Calculated properties

Mg at the Σ13 (320)[001] symmetric tilt grain boundary in fcc Cu, one solute atom per 0.69 nm² by r2SCAN (remark: not checked against measurements) => free-surface segregation energy from a substitutional site in bulk Cu (negative if bound) (solute left where the cleavage finds it) -0.91 eV